Computed values

α-quartz SiO2 (P3221), vacancy of O next to interstitial H, charge 0, spin 1/2, about C1 symmetry, nucleus: O with 2 Si at 1.62 to 1.63 Å, 1.63 Å from the atom with the most spin / DFT-HSE06 (remark: this charge is never the stable one) / integrated p spin density inside the atomic PAW sphere 0.049 electrons